Relaxed structures from a DFT study of interstitial P in InAl3As4 (P-43m)

They can include metastable forms and reference structures, such as a clean host or a free molecule. Learned potentials proposed many of the starting structures, and made any amorphous part.

A periodic cell (Al36As48In12P, charge -1), relaxed in r2SCAN:
97
Lattice="5.7807 11.5614 5.7807 5.7807 5.7807 -11.5614 -5.7807 11.5614 -5.7807" pbc="T T T"
Al 0.014 14.477 -14.423
As 1.546 16.007 -13.231
As 4.264 24.653 -13.073
Al 3.021 14.692 -11.742
In 5.773 11.631 -11.559
In 0.008 17.298 -11.562
Al 2.91 20.235 -11.57
Al 2.893 8.695 -11.549
P 1.085 13.955 -10.878
As 4.36 10.025 -10.071
As 4.368 15.898 -10.081
As 1.514 18.848 -10.079
As 4.275 21.64 -10.063
As -1.607 15.918 -10.043
As 1.087 12.247 -9.28
Al 0.011 14.468 -8.813
Al 2.892 5.804 -8.675
Al 5.812 8.646 -8.656
Al -0.007 8.718 -8.68
Al -2.904 11.579 -8.676
Al 5.828 14.477 -8.69
Al 2.907 17.34 -8.707
Al 0.008 20.229 -8.686
Al 5.787 20.276 -8.657
Al 2.863 23.14 -8.687
Al 3.089 11.358 -8.484
As 1.516 15.811 -7.361
As 4.288 7.284 -7.278
As 7.306 10.061 -7.289
As 4.344 13.096 -7.29
As -1.578 13.158 -7.314
As 7.294 15.874 -7.285
As 4.258 18.874 -7.31
As 1.488 21.624 -7.3
As 7.304 21.665 -7.271
As 4.214 24.645 -7.314
As 1.536 9.935 -7.163
In -0.002 11.626 -5.886
In -0.013 17.299 -5.851
Al 2.868 2.931 -5.787
In -0.018 5.824 -5.808
Al -2.893 8.705 -5.79
In 5.813 11.574 -5.778
Al -2.948 14.49 -5.806
Al 2.89 14.456 -5.825
Al 8.669 14.478 -5.779
In 5.776 17.389 -5.794
In 11.542 17.353 -5.79
Al 2.829 20.202 -5.784
In 5.724 23.123 -5.799
Al 2.918 8.595 -5.706
As 1.466 7.298 -4.251
As -1.479 10.114 -4.336
As 4.298 10.066 -4.283
As -4.292 13.109 -4.32
As 1.512 13.08 -4.315
As 7.28 13.098 -4.279
As -1.516 15.841 -4.304
As 10.055 15.849 -4.272
As 4.265 15.861 -4.315
As 1.449 18.81 -4.305
As 7.283 18.881 -4.272
As 4.181 21.579 -4.305
Al -2.848 11.669 -3.004
Al -0.01 2.92 -2.907
Al -2.892 5.826 -2.894
Al 2.816 5.815 -2.878
Al 0.007 8.738 -2.927
Al 2.899 11.58 -2.922
Al 0.021 14.481 -2.926
Al 5.766 14.488 -2.913
Al -2.872 17.344 -2.9
Al 2.881 17.357 -2.915
Al -0.008 20.237 -2.91
As -1.476 7.342 -1.554
As 1.452 4.321 -1.503
As 4.264 7.299 -1.529
As 1.524 10.094 -1.522
As -1.475 13.11 -1.539
As 4.263 13.102 -1.531
As 1.505 15.865 -1.518
As 7.263 15.871 -1.525
As 4.25 18.881 -1.537
As 1.484 21.631 -1.519
Al 2.91 8.697 -0.019
In 0.06 11.64 -0.017
In 5.777 11.595 -0.025
Al 2.902 14.495 -0.009
In 0 17.369 -0.005
As 1.544 7.311 1.498
As 4.279 10.088 1.491
As 1.535 13.131 1.517
As 7.272 13.091 1.495
As 4.272 15.882 1.495
As 1.504 18.882 1.501
Al 2.899 11.589 2.886
As 4.268 13.103 4.265

A periodic cell (Al18As24In6P, charge -1), relaxed in r2SCAN with forces of up to 0.30 eV/Å left:
49
Lattice="-5.7807 -5.7807 5.7807 -5.7807 5.7807 5.7807 -5.7807 0 -11.5614" pbc="T T T"
As -7.412 1.393 -7.281
In -5.793 -0.03 -5.807
Al -8.75 2.807 -5.777
Al -8.741 -2.892 -5.734
As -10.144 -4.418 -4.385
As -7.286 -1.492 -4.284
As -10.126 1.432 -4.25
Al -11.805 -3.087 -3.024
Al -2.926 -0.006 -2.968
Al -11.605 2.865 -2.897
Al -5.8 -2.842 -2.847
Al -8.737 -0.08 -2.847
P -9.817 -2.332 -2.28
As -7.229 1.556 -1.616
As -4.285 -1.467 -1.5
As -13.193 1.543 -1.544
As -10.092 4.246 -1.533
As -9.629 -0.62 -0.642
Al -8.73 -2.887 -0.156
Al -8.678 2.845 -0.066
In -5.857 -0.002 -0.034
In -11.851 0.202 0.168
As -10.062 -4.256 1.404
As -13.151 -1.567 1.491
As -7.248 -1.595 1.492
As -4.317 1.464 1.465
As -7.307 4.248 1.455
As -10.081 1.602 1.571
Al -11.512 -2.863 2.826
Al -8.657 -0.027 2.806
Al -5.819 2.847 2.838
Al -5.782 -2.931 2.899
Al -2.984 -0.073 2.867
Al -14.499 -0.021 2.873
As -7.316 -4.336 4.235
As -10.019 -1.514 4.212
As -7.315 1.483 4.243
As -4.303 4.186 4.228
As -4.334 -1.547 4.294
As -13.03 1.441 4.258
Al -8.72 -2.949 5.72
In -11.547 -0.067 5.729
Al -8.719 2.855 5.748
In -5.847 5.652 5.687
In -5.844 -0.031 5.765
As -7.387 -1.538 7.223
As -10.093 1.457 7.264
As -7.344 4.225 7.267
Al -8.732 -0.044 8.648

A periodic cell (Al18As24In6P, charge -1), relaxed in r2SCAN with forces of up to 0.20 eV/Å left:
49
Lattice="-5.7807 -5.7807 5.7807 -5.7807 5.7807 5.7807 -5.7807 0 -11.5614" pbc="T T T"
Al -8.669 0.074 -8.646
As -7.328 1.615 -7.234
In -11.519 -5.717 -5.805
Al -8.714 -2.841 -5.775
In -5.827 0.044 -5.804
Al -8.681 3.022 -5.715
As -7.312 -1.451 -4.287
As -10.128 1.539 -4.314
As -10.174 -4.121 -4.236
As -7.539 3.469 -3.46
Al -11.601 3.005 -2.979
Al -11.653 -2.776 -2.865
Al -5.787 -2.842 -2.939
Al -2.812 -0.023 -2.925
Al -8.685 0.064 -2.902
Al -5.469 2.715 -2.754
As -7.271 -4.264 -1.588
As -4.253 -1.49 -1.55
As -13.107 1.673 -1.616
As -10.11 4.368 -1.56
As -10.058 -1.475 -1.505
As -7.226 1.405 -1.417
In -11.471 0.21 -0.158
Al -8.643 -2.89 -0.052
Al -8.667 2.936 -0.116
In -5.73 -0.08 0.057
P -13.615 -0.62 0.688
As -9.941 -4.353 1.442
As -1.538 -1.394 1.444
As -7.274 4.277 1.414
As -7.303 -1.52 1.506
As -4.271 1.518 1.49
As -10.025 1.583 1.469
Al -14.471 0.051 2.771
Al -5.817 2.914 2.811
Al -5.787 -2.865 2.888
Al -8.656 0.042 2.853
As -7.285 1.535 4.24
As -4.36 4.276 4.197
As -7.279 -4.252 4.262
As -9.945 -1.465 4.313
As -4.297 -1.453 4.259
In -11.556 0.024 5.718
Al -8.629 -2.874 5.807
In -5.823 0.02 5.775
Al -8.664 2.928 5.752
As -10.086 1.559 7.242
As -7.346 -1.422 7.303
Al -8.737 0.067 8.679

A periodic cell (Al18As24In6P, atomic moments summing to 0.5 μB), relaxed in r2SCAN with forces of up to 0.25 eV/Å left:
49
Lattice="-5.7807 -5.7807 5.7807 -5.7807 5.7807 5.7807 -5.7807 0 -11.5614" pbc="T T T"
As -7.27 1.511 -7.31
P -9.891 -3.012 -7.068
In -5.777 -0.047 -5.848
Al -8.668 2.883 -5.81
Al -8.41 -3.206 -5.389
As -10.032 1.497 -4.288
As -13.027 4.253 -4.311
As -7.211 -1.486 -4.211
As -10.048 -4.477 -4.093
Al -11.552 -2.914 -2.926
Al -8.657 0 -2.883
Al -2.914 -0.037 -2.939
Al -5.766 2.833 -2.937
Al -11.549 2.86 -2.881
As -10.023 -1.565 -1.579
As -4.267 -1.514 -1.52
As -12.951 1.399 -1.469
As -7.269 1.49 -1.511
As -10.041 4.164 -1.454
Al -8.696 -2.957 -0.085
In -11.454 -0.116 0.006
In -5.776 -0.029 -0.016
Al -8.641 2.83 0.031
As -10.067 -4.326 1.439
As -7.362 -1.551 1.379
As -4.262 1.591 1.37
As -13.045 -1.557 1.483
As -10.044 1.471 1.506
As -7.266 4.268 1.476
Al -5.847 -2.947 2.743
Al -2.787 0.143 2.694
Al -8.64 -0.021 2.839
Al -5.752 2.897 2.849
Al -11.524 2.851 2.918
Al -14.409 -0.157 2.986
As -4.666 -0.971 3.718
As -7.32 -4.317 4.208
As -10.041 -1.522 4.173
As -7.301 1.545 4.222
As -13.041 1.439 4.257
Al -8.653 -2.857 5.665
In -11.516 -0.062 5.724
Al -8.662 2.899 5.74
In -5.827 0.083 5.789
As -7.26 -1.525 7.226
As -10.032 1.474 7.189
Al -8.647 0.017 8.649
As -10.026 -1.508 10.017
In -11.527 0.018 11.502

A periodic cell (Al18As24In6P, atomic moments summing to 0.5 μB), relaxed in r2SCAN with forces of up to 0.15 eV/Å left:
49
Lattice="-5.7807 -5.7807 5.7807 -5.7807 5.7807 5.7807 -5.7807 0 -11.5614" pbc="T T T"
As -7.272 1.453 -7.323
Al -8.681 -2.889 -5.792
In -5.79 -0.052 -5.818
Al -8.674 2.8 -5.843
In -11.511 5.748 -5.781
As -10.037 -4.284 -4.265
As -7.274 -1.544 -4.292
As -10.045 1.457 -4.282
As -13.031 4.273 -4.267
As -4.33 1.405 -4.213
Al -11.565 -2.906 -2.881
Al -8.656 -0.046 -2.879
Al -2.785 0.009 -2.885
Al -11.555 2.845 -2.903
Al -5.79 2.847 -2.878
As -4.16 -1.49 -1.558
As -10.153 -1.448 -1.476
As -13.117 1.517 -1.533
As -7.26 1.461 -1.516
As -10.054 4.22 -1.519
As -7.183 -2.997 -1.002
Al -8.601 2.877 -0.054
In -5.751 -0.071 -0.039
In -11.637 0.069 0.021
Al -9.008 -2.609 0.389
As -13.058 -1.63 1.407
As -9.96 1.516 1.419
As -4.264 1.475 1.475
As -7.251 4.28 1.458
As -7.289 -1.358 1.675
Al -14.494 -0.17 2.767
Al -11.453 2.86 2.806
Al -5.772 -2.878 2.886
Al -2.881 -0.019 2.862
Al -5.758 2.882 2.855
Al -8.67 0.115 2.984
P -12.614 0.856 3.663
As -9.955 -1.595 4.238
As -4.253 4.248 4.248
As -7.205 -4.291 4.281
As -4.264 -1.504 4.26
As -7.248 1.567 4.324
In -11.47 -0.109 5.72
Al -8.616 -2.947 5.776
In -5.779 -0.022 5.766
Al -8.639 2.933 5.788
As -10.079 1.517 7.226
As -7.28 -1.518 7.278
Al -8.689 -0.003 8.635

A periodic cell (Al18As24In6P, atomic moments summing to 0.5 μB), relaxed in r2SCAN with forces of up to 0.12 eV/Å left:
49
Lattice="-5.7807 -5.7807 5.7807 -5.7807 5.7807 5.7807 -5.7807 0 -11.5614" pbc="T T T"
Al -8.589 0.056 -8.652
As -9.941 -1.425 -7.292
As -7.228 1.523 -7.258
As -9.978 4.203 -7.293
In -5.774 -0.013 -5.76
Al -8.64 2.853 -5.755
In -11.468 5.668 -5.753
Al -8.661 -2.83 -5.749
As -10.095 -4.233 -4.291
As -10.071 1.5 -4.271
As -7.282 -1.492 -4.238
As -13.084 -1.342 -4.098
Al -3.055 -0.218 -3.011
Al -11.571 -2.84 -2.859
Al -8.691 0 -2.889
Al -11.572 2.894 -2.888
Al -5.813 2.903 -2.854
Al -14.48 0.125 -2.784
As -7.364 -4.271 -1.487
As -4.34 -1.581 -1.475
As -10.06 -1.484 -1.478
As -7.298 1.474 -1.522
As -10.071 4.265 -1.502
As -13.063 1.574 -1.432
Al -8.693 -2.875 0.028
In -11.59 -0.006 0.014
In -5.807 -0.011 -0.012
Al -8.706 2.813 -0.044
As -7.314 4.159 1.427
As -10.08 -4.266 1.536
As -13.091 -1.495 1.528
As -7.3 -1.494 1.514
As -1.505 -1.491 1.505
As -10.086 1.484 1.522
As -4.303 1.463 1.539
Al -5.694 -2.794 2.88
Al -14.5 0.011 2.893
Al -8.688 -0.006 2.921
Al -11.611 2.844 2.912
Al -5.794 2.866 2.906
As -6.87 -4.975 3.668
As -10.169 -1.417 4.319
As -7.272 1.487 4.279
P -7.162 -3.027 4.739
In -5.779 -0.041 5.776
Al -8.622 2.887 5.757
In -11.642 0.083 5.853
Al -8.924 -2.597 6.094
As -10.003 1.571 7.261

A periodic cell (Al18As24In6P, charge +1), relaxed in HSE06:
49
Lattice="-5.7807 -5.7807 5.7807 -5.7807 5.7807 5.7807 -5.7807 0 -11.5614" pbc="T T T"
As -7.274 1.487 -7.379
Al -8.722 2.751 -5.881
Al -8.679 -2.683 -5.849
In -5.755 0.12 -5.787
In -11.498 -5.76 -5.7
As -10.169 -3.89 -4.307
As -7.276 -1.375 -4.288
As -10.103 1.507 -4.275
As -13.047 4.278 -4.269
Al -5.717 -2.676 -2.879
Al -8.692 0.058 -2.872
Al -11.656 2.803 -2.877
Al -11.673 -2.673 -2.799
Al -2.766 0.047 -2.843
Al -5.684 2.746 -2.842
As -15.835 -1.475 -1.48
As -4.202 -1.375 -1.474
As -13.192 1.517 -1.472
As -7.297 1.515 -1.459
As -7.26 -3.893 -1.392
As -10.127 -1.351 -1.442
As -10.2 4.088 -1.362
In -5.775 0.033 0.039
Al -8.778 -2.68 0.105
In -11.69 0.106 0.109
Al -8.682 2.817 0.101
As -12.88 -1.904 1.317
As -9.941 -4.302 1.519
As -4.281 1.576 1.499
As -7.284 4.295 1.496
As -7.294 -1.416 1.571
As -10.116 1.529 1.609
P -13.888 1.244 2.329
Al -14.404 -0.888 2.837
Al -2.89 0.039 2.796
Al -5.787 -2.833 2.898
Al -8.69 0.053 2.947
Al -5.783 2.933 2.901
As -4.292 -1.382 4.195
As -10.084 -1.486 4.266
As -7.306 1.571 4.28
As -7.21 -4.217 4.354
In -11.631 0.022 5.714
Al -8.685 -2.836 5.792
In -5.817 0.036 5.751
Al -8.677 2.938 5.777
As -10.138 1.56 7.229
As -7.358 -1.395 7.277
Al -8.773 0.066 8.647

A periodic cell (Al18As24In6P, net moment 1 μB), relaxed in HSE06:
49
Lattice="-5.7807 -5.7807 5.7807 -5.7807 5.7807 5.7807 -5.7807 0 -11.5614" pbc="T T T"
Al -8.655 -0.051 -8.656
As -10.041 -1.549 -7.273
As -7.255 1.447 -7.272
Al -8.621 -2.897 -5.778
In -11.567 -0.081 -5.758
In -5.732 -0.047 -5.767
In -11.522 -5.713 -5.683
Al -8.509 2.721 -5.582
As -7.254 -1.529 -4.263
As -9.997 -4.22 -4.209
As -13.081 -1.53 -4.194
As -10.067 1.417 -4.239
Al -8.661 -0.067 -2.866
Al -2.833 -0.043 -2.914
Al -11.515 2.92 -2.928
Al -11.542 -2.888 -2.826
Al -14.411 0.069 -2.831
Al -5.696 2.817 -2.8
As -4.255 -1.523 -1.574
As -10.039 4.288 -1.57
As -7.246 -4.294 -1.477
As -7.274 1.435 -1.505
As -12.973 1.576 -1.515
As -10.044 -1.527 -1.447
P -15.062 -1.115 -0.779
Al -8.759 2.811 -0.106
Al -8.65 -2.927 0.019
In -5.769 -0.092 -0.024
In -11.605 -0.041 0.013
As -7.41 4.18 1.357
As -10.016 -4.316 1.523
As -7.277 -1.545 1.523
As -10.063 1.45 1.489
As -4.259 1.411 1.481
As -12.951 -1.584 1.638
Al -6.05 2.585 2.673
Al -5.751 -2.923 2.881
Al -8.715 -0.08 2.889
Al -14.383 -0.009 2.895
Al -11.542 2.84 2.877
As -7.263 -4.28 4.295
As -10.035 -1.548 4.348
As -7.356 1.374 4.313
Al -8.67 2.916 5.723
Al -8.65 -2.908 5.83
In -11.543 -0.029 5.832
As -9.997 1.546 7.247
As -7.261 4.256 7.247
As -10.867 -1.152 9.181

A periodic cell (Al18As24In6P, charge -1), relaxed in HSE06:
49
Lattice="-5.7807 -5.7807 5.7807 -5.7807 5.7807 5.7807 -5.7807 0 -11.5614" pbc="T T T"
Al -8.643 -0.073 -8.664
As -10.046 -1.547 -7.269
As -7.243 1.426 -7.281
Al -8.629 -2.904 -5.773
In -11.579 -0.082 -5.753
In -5.724 -0.053 -5.767
Al -8.503 2.73 -5.615
As -7.252 -1.529 -4.26
As -10.033 -4.209 -4.218
As -13.084 -1.54 -4.188
As -10.058 1.42 -4.248
Al -8.667 -0.065 -2.866
Al -2.787 -0.028 -2.894
Al -11.523 2.909 -2.926
Al -11.537 -2.879 -2.817
Al -14.476 -0.03 -2.808
Al -5.685 2.824 -2.795
As -4.241 -1.523 -1.591
As -10.035 4.282 -1.577
As -7.256 -4.299 -1.485
As -7.266 1.433 -1.504
As -13.017 1.567 -1.545
As -10.054 -1.507 -1.428
P -15.023 -1.097 -0.716
Al -8.753 2.813 -0.104
Al -8.656 -2.928 0.016
In -5.759 -0.108 -0.033
In -11.65 -0.027 0.006
In -17.28 0.012 0.05
As -7.406 4.176 1.366
As -10.005 -4.324 1.532
As -7.286 -1.539 1.515
As -10.07 1.444 1.48
As -4.24 1.381 1.459
As -12.952 -1.59 1.651
Al -5.971 2.612 2.672
Al -5.761 -2.92 2.884
Al -8.711 -0.069 2.894
Al -14.404 0.003 2.866
Al -11.54 2.836 2.876
As -7.266 -4.242 4.331
As -7.332 1.391 4.29
As -10.053 -1.517 4.36
Al -8.666 2.912 5.717
Al -8.662 -2.885 5.826
In -11.55 -0.005 5.863
As -7.253 4.246 7.238
As -9.985 1.56 7.262
As -10.903 -1.124 9.188

A periodic cell (Al18As24In6P, charge -3), relaxed in HSE06:
49
Lattice="-5.7807 -5.7807 5.7807 -5.7807 5.7807 5.7807 -5.7807 0 -11.5614" pbc="T T T"
Al -8.66 -0.004 -8.614
As -10.021 -1.564 -7.224
As -7.389 1.602 -7.191
In -5.816 -0.022 -5.855
Al -8.657 -3.213 -5.799
Al -8.662 3.271 -5.778
In -11.524 -0.014 -5.713
As -9.943 1.606 -4.38
As -7.323 -1.567 -4.342
As -10.291 -4.04 -4.084
As -13.165 -1.35 -4.137
Al -11.392 3.104 -3.087
Al -8.684 -0.005 -2.952
Al -5.784 -2.864 -2.912
Al -2.818 -0.041 -2.883
Al -11.714 -2.716 -2.728
Al -5.605 2.677 -2.717
Al -14.497 0.059 -2.51
As -12.801 1.783 -1.74
As -7.293 -4.293 -1.59
As -9.942 4.439 -1.647
As -4.225 -1.556 -1.515
As -7.279 1.394 -1.461
As -10.085 -1.404 -1.434
Al -8.691 -2.919 -0.054
In -17.184 0.049 -0.056
Al -8.745 2.897 -0.121
In -5.778 -0.129 0.005
P -14.414 -0.038 -0.026
In -11.723 0.049 0.019
As -1.483 -1.382 1.409
As -7.343 4.221 1.404
As -9.995 -4.386 1.485
As -7.339 -1.555 1.516
As -4.293 1.407 1.477
As -10.087 1.522 1.475
As -12.763 -1.735 1.749
Al -14.382 0.045 2.508
Al -5.973 2.687 2.737
Al -5.782 -2.863 2.911
Al -8.756 -0.046 2.88
As -4.57 4.048 4.042
As -7.27 -4.248 4.299
As -7.363 1.388 4.296
As -10.008 -1.563 4.38
In -11.562 0.027 5.783
Al -8.655 2.86 5.838
Al -8.606 -2.879 5.905
As -10.048 1.485 7.377

A periodic cell (Al18As24In6P, charge +3), relaxed in HSE06:
49
Lattice="-5.7807 -5.7807 5.7807 -5.7807 5.7807 5.7807 -5.7807 0 -11.5614" pbc="T T T"
As -7.286 1.5 -7.276
Al -8.742 -2.734 -5.691
In -5.807 0.032 -5.724
Al -8.686 2.793 -5.746
P -10.07 -4.254 -4.256
As -7.292 -1.464 -4.217
As -10.09 1.482 -4.239
Al -11.622 -2.848 -2.855
Al -8.668 0.031 -2.851
Al -11.473 3.006 -2.931
Al -5.802 -2.853 -2.842
Al -2.932 0.021 -2.844
Al -5.701 2.831 -2.767
As -10.03 -1.544 -1.526
As -4.314 -1.462 -1.467
As -7.324 1.543 -1.467
As -13.097 1.572 -1.474
As -7.291 -4.217 -1.448
As -10.074 4.321 -1.439
As -14.48 0.04 0.024
In -11.397 0.009 0.021
In -5.81 0.033 0.038
Al -8.676 2.925 0.044
Al -8.67 -2.863 0.063
In -0.215 0.049 0.064
As -10.066 -4.256 1.528
As -7.304 -1.462 1.543
As -7.324 4.329 1.539
As -13.092 -1.481 1.564
As -1.589 -1.518 1.589
As -4.292 1.534 1.55
As -10.059 1.568 1.565
Al -5.924 2.827 2.831
Al -5.812 -2.853 2.914
Al -8.691 0.022 2.917
Al -2.948 0.028 2.95
Al -14.5 0.095 3.037
As -7.343 -4.206 4.282
As -10.074 -1.458 4.316
As -4.331 -1.473 4.311
As -7.343 1.535 4.323
As -4.318 4.295 4.306
Al -8.723 -2.86 5.814
In -11.595 0.014 5.807
In -5.832 0.035 5.789
Al -8.732 2.921 5.795
As -7.301 -1.496 7.292
As -10.114 1.551 7.294
Al -8.702 0.043 8.566

A periodic cell (Al18As24In6P, charge -2, net moment 1 μB), relaxed in HSE06 with forces of up to 0.17 eV/Å left:
49
Lattice="-5.7807 -5.7807 5.7807 -5.7807 5.7807 5.7807 -5.7807 0 -11.5614" pbc="T T T"
Al -8.678 -0.001 -8.606
As -10.036 -1.559 -7.224
As -7.382 1.587 -7.199
Al -8.661 -3.166 -5.8
In -5.806 -0.014 -5.845
Al -8.661 3.227 -5.789
In -11.534 -0.008 -5.72
As -9.945 1.591 -4.378
As -7.31 -1.562 -4.343
As -13.162 -1.356 -4.151
As -10.265 -4.075 -4.114
Al -8.667 -0.003 -2.96
Al -11.365 3.066 -3.042
Al -5.777 -2.862 -2.912
Al -2.831 -0.04 -2.881
Al -11.727 -2.75 -2.766
Al -5.577 2.712 -2.748
Al -14.508 0.047 -2.554
As -12.832 1.747 -1.713
As -7.279 -4.292 -1.589
As -9.939 4.439 -1.629
As -4.237 -1.541 -1.504
As -10.07 -1.447 -1.485
As -7.271 1.43 -1.496
Al -8.672 -2.919 -0.058
Al -8.727 2.902 -0.117
P -14.415 -0.062 -0.045
In -5.779 -0.083 0.004
In -17.268 0.026 -0.032
In -11.645 0.032 0.002
As -7.345 4.234 1.41
As -9.983 -4.376 1.476
As -7.327 -1.54 1.506
As -1.496 -1.436 1.472
As -4.3 1.441 1.509
As -10.069 1.527 1.476
As -12.784 -1.712 1.714
Al -14.374 0.043 2.547
Al -6.002 2.715 2.768
Al -5.789 -2.863 2.911
Al -8.743 -0.045 2.879
As -4.558 4.07 4.072
As -7.288 -4.245 4.3
As -7.374 1.396 4.309
As -10.003 -1.549 4.378
In -11.562 0.023 5.783
Al -8.675 2.86 5.843
Al -8.621 -2.876 5.905
As -10.063 1.485 7.376

A periodic cell (Al18As24In6P, charge +2, net moment 1 μB), relaxed in HSE06:
49
Lattice="-5.7807 -5.7807 5.7807 -5.7807 5.7807 5.7807 -5.7807 0 -11.5614" pbc="T T T"
As -7.278 1.497 -7.28
As -10.08 -1.479 -7.243
In -11.576 0.03 -5.76
Al -8.682 -2.817 -5.738
In -5.79 0.017 -5.738
Al -8.656 2.804 -5.74
As -13.08 -1.468 -4.252
P -10.075 -4.168 -4.239
As -7.293 -1.471 -4.239
As -10.078 1.521 -4.243
Al -5.782 -2.844 -2.869
Al -8.674 0.028 -2.873
Al -2.925 0.026 -2.864
Al -11.53 2.964 -2.884
Al -11.623 -2.829 -2.84
Al -5.705 2.817 -2.759
As -10.041 -1.509 -1.509
As -4.302 -1.455 -1.475
As -7.326 1.524 -1.463
As -13.045 1.581 -1.487
As -10.059 4.328 -1.476
As -7.269 -4.197 -1.449
Al -8.674 -2.847 0.049
In -11.493 0.046 -0.011
In -5.806 0.033 0.035
In -0.275 0.074 0.017
Al -8.686 2.929 0.029
As -14.824 -0.222 0.302
As -10.061 -4.253 1.521
As -7.301 -1.46 1.542
As -10.064 1.552 1.537
As -7.319 4.324 1.525
As -12.979 -1.499 1.588
As -1.568 -1.499 1.567
As -4.296 1.545 1.551
Al -5.944 2.816 2.849
Al -5.779 -2.831 2.897
Al -8.699 0.027 2.909
Al -2.942 0.027 2.937
Al -14.464 0.095 3.032
As -7.359 -4.157 4.244
As -4.321 4.279 4.201
As -10.071 -1.463 4.314
As -7.348 1.508 4.338
Al -8.714 -2.833 5.831
In -11.58 0.025 5.809
Al -8.725 2.929 5.797
As -10.088 1.546 7.3
Al -8.651 0.091 8.643

A periodic cell (Al18As24In6P, charge +1), relaxed in DD-RSH-CAM:
49
Lattice="-5.7807 -5.7807 5.7807 -5.7807 5.7807 5.7807 -5.7807 0 -11.5614" pbc="T T T"
As -7.275 1.486 -7.381
Al -8.68 -2.682 -5.851
Al -8.723 2.749 -5.883
In -5.755 0.121 -5.787
In -11.493 -5.758 -5.694
As -10.164 -3.888 -4.302
As -7.277 -1.378 -4.287
As -10.102 1.507 -4.274
As -13.047 4.277 -4.27
Al -5.714 -2.674 -2.877
Al -8.692 0.057 -2.872
Al -11.657 2.803 -2.876
Al -11.674 -2.671 -2.799
Al -2.762 0.048 -2.842
Al -5.683 2.744 -2.841
As -15.835 -1.475 -1.48
As -4.199 -1.373 -1.474
As -13.195 1.517 -1.473
As -7.299 1.515 -1.459
As -7.265 -3.891 -1.397
As -10.129 -1.348 -1.44
As -10.202 4.087 -1.361
In -5.776 0.033 0.039
Al -8.779 -2.679 0.105
In -11.694 0.108 0.113
Al -8.683 2.818 0.102
As -12.878 -1.909 1.315
As -9.938 -4.303 1.52
As -4.281 1.577 1.498
As -7.284 4.295 1.496
As -7.295 -1.417 1.573
As -10.115 1.53 1.611
P -13.884 1.241 2.324
Al -14.404 -0.89 2.837
Al -2.89 0.039 2.793
Al -5.788 -2.834 2.898
Al -8.69 0.053 2.949
Al -5.782 2.934 2.901
As -4.291 -1.382 4.192
As -10.084 -1.487 4.265
As -7.306 1.572 4.28
As -7.207 -4.217 4.357
In -11.636 0.024 5.708
Al -8.685 -2.836 5.791
In -5.817 0.035 5.751
Al -8.677 2.938 5.778
As -10.141 1.559 7.227
As -7.36 -1.395 7.278
Al -8.775 0.067 8.646

A periodic cell (Al18As24In6P, net moment 1 μB), relaxed in DD-RSH-CAM:
49
Lattice="-5.7807 -5.7807 5.7807 -5.7807 5.7807 5.7807 -5.7807 0 -11.5614" pbc="T T T"
Al -8.655 -0.053 -8.656
As -10.04 -1.55 -7.274
As -7.258 1.448 -7.274
Al -8.621 -2.896 -5.778
In -11.568 -0.082 -5.758
In -5.733 -0.046 -5.768
In -11.521 -5.714 -5.684
Al -8.512 2.721 -5.584
As -7.255 -1.529 -4.262
As -9.996 -4.22 -4.209
As -13.082 -1.53 -4.192
As -10.067 1.416 -4.238
Al -8.662 -0.068 -2.866
Al -2.832 -0.043 -2.915
Al -11.516 2.922 -2.929
Al -11.542 -2.888 -2.826
Al -14.41 0.07 -2.832
Al -5.695 2.817 -2.798
As -4.255 -1.523 -1.576
As -10.039 4.289 -1.572
As -7.245 -4.295 -1.476
As -7.275 1.436 -1.505
As -12.973 1.578 -1.516
As -10.043 -1.527 -1.447
P -15.056 -1.112 -0.779
Al -8.761 2.811 -0.107
Al -8.649 -2.926 0.019
In -5.768 -0.092 -0.023
In -11.609 -0.042 0.012
As -7.411 4.177 1.359
As -10.015 -4.315 1.523
As -7.278 -1.545 1.524
As -10.064 1.449 1.488
As -4.256 1.412 1.483
As -12.953 -1.587 1.639
Al -6.049 2.583 2.676
Al -5.75 -2.924 2.881
Al -8.716 -0.08 2.89
Al -14.382 -0.008 2.895
Al -11.542 2.84 2.877
As -7.264 -4.28 4.294
As -10.035 -1.548 4.348
As -7.358 1.373 4.315
Al -8.67 2.918 5.722
Al -8.649 -2.908 5.83
In -11.542 -0.03 5.836
As -9.995 1.548 7.247
As -7.262 4.256 7.246
As -10.863 -1.154 9.18

A periodic cell (Al18As24In6P, charge -1), relaxed in DD-RSH-CAM:
49
Lattice="-5.7807 -5.7807 5.7807 -5.7807 5.7807 5.7807 -5.7807 0 -11.5614" pbc="T T T"
Al -8.643 -0.076 -8.664
As -10.046 -1.548 -7.269
As -7.245 1.426 -7.283
Al -8.629 -2.903 -5.773
In -11.58 -0.083 -5.752
In -5.724 -0.053 -5.767
Al -8.506 2.73 -5.618
As -7.253 -1.529 -4.259
As -10.032 -4.209 -4.218
As -13.085 -1.541 -4.186
As -10.058 1.42 -4.248
Al -8.667 -0.066 -2.866
Al -2.785 -0.028 -2.893
Al -11.523 2.911 -2.928
Al -11.536 -2.879 -2.816
Al -14.474 -0.027 -2.81
Al -5.684 2.824 -2.794
As -4.24 -1.523 -1.594
As -10.035 4.283 -1.579
As -7.255 -4.3 -1.484
As -7.267 1.434 -1.504
As -13.017 1.569 -1.546
As -10.053 -1.507 -1.428
P -15.018 -1.093 -0.718
Al -8.755 2.813 -0.105
Al -8.655 -2.928 0.016
In -5.759 -0.109 -0.032
In -17.28 0.014 0.049
In -11.654 -0.029 0.006
As -7.407 4.172 1.37
As -10.004 -4.323 1.533
As -7.287 -1.539 1.517
As -10.071 1.442 1.478
As -4.237 1.381 1.46
As -12.957 -1.594 1.651
Al -5.97 2.609 2.674
Al -5.761 -2.92 2.884
Al -8.712 -0.07 2.894
Al -14.403 0.003 2.867
Al -11.539 2.835 2.876
As -7.265 -4.241 4.332
As -7.334 1.391 4.292
As -10.053 -1.517 4.36
Al -8.666 2.914 5.716
Al -8.662 -2.885 5.826
In -11.55 -0.006 5.868
As -7.254 4.247 7.237
As -9.984 1.562 7.262
As -10.899 -1.125 9.186
